DFT-LDA gives Mg₃V₂As₃ (space group R32) a net magnetic moment of 0.54 μB/atom.
DFT-LDA gives ScFeGe (space group P6̄2m) (+1% biaxial (101̄0) strain at constant perpendicular cell length) a net magnetic moment of 0.56 μB/atom.
PBE+U predicts that MgSb2VO6 (space group R3) has a net magnetic moment of 0.10 μB/atom.
r2SCAN+rVV10 predicts that MnCo₇ (space group P4/mmm) has a net magnetic moment of 2.03 μB/atom.
DFT-LDA gives CdCuV₂O₇ (space group C2) a net magnetic moment of 0.09 μB/atom.
PBE+U predicts that GdRh4Sn2Ge4 (space group I-42m) has a net magnetic moment of 0.00 μB/atom.
GGA-PBE gives K₃Mo₂OBr₁₀ (space group I4/mmm) a net magnetic moment of 0.19 μB/atom.
GGA-PBEsol predicts that PtMn (space group P4/mmm) (+3% uniaxial strain along [001], other dimensions held) has a net magnetic moment of 0.00 μB/atom.